According to HSE06 on r2SCAN geometries, an O atom (neighbours Ga at 1.84 Å (which has 4 O), Zn at 1.87 Å (3 O), Zn at 1.94 Å (4 O); 2.41 Å from the defect) at an O vacancy (charge +2; the missing O was bonded to 1 Ga and 3 Zn; nearest metals Zn at 2.1 Å, Zn at 2.2 Å, Zn at 2.3 Å, Ga at 2.4 Å and Zn at 3.5 Å) in amorphous gallium-zinc oxide (1:5 Ga:Zn) (remark: such values missed their lab check; a learned potential made the glass; includes a lasting rearrangement of the glass) has a ¹⁷O quadrupole coupling C_Q (eQV_zz/h) of 5.15 MHz and a η_Q of 0.28.

At the HSE06 on r2SCAN geometries level, an O atom (bonded to 2 Ga and 2 Zn; 3.34 Å from the defect) at interstitial H (charge -1; as H on metal; nearest metals Zn at 1.7 Å, In at 1.9 Å, Zn at 2.3 Å, Zn at 2.9 Å and Ga at 3.1 Å) in amorphous In-Ga-Zn oxide (In:Ga:Zn = 1:1:2) (remark: such values missed their lab check; a learned potential made the glass; usually not the lowest form at this charge; includes a lasting rearrangement of the glass) shows a ¹⁷O quadrupole coupling C_Q (eQV_zz/h) of 2.70 MHz.